Computed values

Formula & Symmetry & Case & Method & Remark & Theoretical bandgap [eV] \\
\hline
hexagonal BiCu$_2$ & P6$_3$/mmc, No. 194 & constrained to the Cu$_2$In lattice & LAK & - & 0.00 \\
tetragonal InScTi$_6$N$_2$ & P4/mmm, No. 123 & - & DFT (LDA) & - & 0.00 \\
Mg2SnO4 & P-3m1 & - & DFT-PBEsol & - & 2.01 \\
WMoCo2 & P4/mmm & - & hybrid DFT (HSE06) & - & 0.00 \\
C2H8ClN5O & P-1 & -1.5% uniaxial strain along [001] & TASK & - & 5.33 \\
triclinic C$_{12}$H$_{10}$Cl$_2$ZnN$_2$O$_4$ & P$\bar{1}$, No. 2 & constrained to the C$_{12}$H$_{10}$Cl$_2$HgN$_2$O$_4$ lattice & HSE06+D3(BJ) & - & 3.91 \\
cubic Ga$_{12}$Ti & Im$\bar{3}$, No. 204 & - & hybrid DFT (HSE06) & - & 0.00 \\
tetragonal Sn$_2$YNaO$_6$ & P4/mmm, No. 123 & - & HSEsol & - & 3.26 \\
ScMn2Ge4 & I4/mmm & - & PBEsol+DMFT & - & 0.00 \\
MgSnSSe & - & two-dimensional crystal, under an in-plane biaxial strain of +2.25% & hybrid DFT (HSE06) & - & 1.94 \\
orthorhombic IrCuMo$_4$WTa & Pmm2, No. 25 & (010) plane strained biaxially by +3% & HISS & - & 0.00 \\
rhombohedral TiSrH$_4$ & R$\bar{3}$m, No. 166 & at a pressure of 6 GPa & hybrid DFT (HSE06) & - & 0.00 \\
orthorhombic MnPtIr$_2$ & Pmmm, No. 47 & - & DFT-PBEsol & - & 0.00 \\
Lu2Fe2O3Se2 & I4/mmm & on the lattice of Pr2Fe2O3Se2 & hybrid DFT (HSE06) & doubtful & 1.27 \\
trigonal SbAl$_3$N$_2$P$_2$ & P3m1, No. 156 & - & hybrid DFT (HSE06) & - & 0.00 \\
CrNi7 & Fm-3m & - & OFR2 & - & 0.00 \\